Task: estimate the rev-vdW-DF2 result for Ru(CO)3* dissociation into Ru(CO)2* and CO* on the Al/Ru-terminated RuAl(110) surface.
Answer: Ru-C distance in the transition state (breaking bond) 2.35 Å, magnitude of the transition state's imaginary frequency (rigid slab) 191 cm-1, net Bader charge on the adsorbate in the transition state -2.04 e and zero-point correction to the forward barrier -0.01 eV